At the DD-PBE0 on HSE06 geometries level, a pair made of a Ge atom occupying a Ga lattice site and a Fe atom occupying a Ga lattice site in gallium nitride (GaN) (charge 0, spin 2, about C1 symmetry, nucleus: Fe with 4 N at 2.02 to 2.10 Å, part of the defect and with the most spin) (remark: transition-metal guests' couplings missed their lab check; the orbital term is left out, and may be large) shows an isotropic component of the ⁵⁷Fe A tensor of -13.6 MHz and an axial component T of the ⁵⁷Fe hyperfine tensor (A∥ = a_iso + 2T) of 5.58 MHz.

At the PBEsol on HSE06 geometries level, Fe on Ga's site next to interstitial H in β-Ga2O3 (C2/m) (charge 0, spin 2, on the Ga site with 6 O at a mean 2.00 Å, about C1 symmetry, nucleus: Fe with 6 O at 1.99 to 2.30 Å, part of the defect and with the most spin) (remark: transition-metal guests' couplings missed their lab check; the orbital term is left out, and may be large) shows an isotropic component of the ⁵⁷Fe A tensor of -16.8 MHz and an axial component T of the ⁵⁷Fe hyperfine tensor (A∥ = a_iso + 2T) of 4.83 MHz.